Computed values

Task: estimate the PBE0-D3(BJ)/SMD//B3LYP-D4 with 12 explicit outer waters result for the aqueous equilibrium [La(C6H4O2)(H2O)6]⁺ ⇌ [La(C6H4O2)(OH)(H2O)4] + H2O + H⁺ (ligand, in any protonation state: catecholate) (remark: the same calculation in ωB97M-V/SMD missed its lab check; the method's mean absolute error on like measurements is 2.2 log units).
Answer: pKa at 25 °C 9.6

Task: estimate the PBE0-D3(BJ)/SMD//B3LYP-D4 with no outer waters and a literature proton hydration energy result for the aqueous equilibrium [Co(C6H6O7)(H2O)3]⁺ ⇌ [Co(C6H5O7)(H2O)3] + H⁺ (ligand, in any protonation state: citrate) (remark: the same calculation in ωB97M-V/SMD missed its lab check; the method's mean absolute error on like measurements is 4.1 log units; a species may have a lower form).
Answer: pKa at 25 °C -3.3

Q: What does PBE0-D3(BJ)/SMD//B3LYP-D4 with no outer waters and a literature proton hydration energy give for [Y(C₂H₃O₂)(H₂O)₆]2+ = [Y(C₂H₃O₂)(OH)(H₂O)₅]+ + H+ (aqueous) (ligand, in any protonation state: acetate) (remark: the same calculation in ωB97M-V/SMD missed its lab check; the method's mean absolute error on like measurements is 4.1 log units)?
A: The pKa at 25 °C is 9.8.

Q: What does ωB97M-V/C-PCM//B3LYP-D4 with no outer waters and a literature proton hydration energy give for the aqueous equilibrium [Bi(C5H7O2)(H2O)6]²⁺ ⇌ [Bi(C5H7O2)(OH)(H2O)2]⁺ + 3 H2O + H⁺ (ligand, in any protonation state: acetylacetonate) (remark: the same calculation in ωB97M-V/SMD missed its lab check)?
A: The pKa at 25 °C is -2.3.

Q: What does PBE0-D3(BJ)/SMD//B3LYP-D4 with no outer waters and a literature proton hydration energy give for the aqueous equilibrium [Cr(C5H7O2)(H2O)4]²⁺ ⇌ [Cr(C5H7O2)(OH)(H2O)3]⁺ + H⁺ (ligand, in any protonation state: acetylacetonate) (remark: the same calculation in ωB97M-V/SMD missed its lab check; the method's mean absolute error on like measurements is 4.1 log units)?
A: The pKa at 25 °C is 1.9.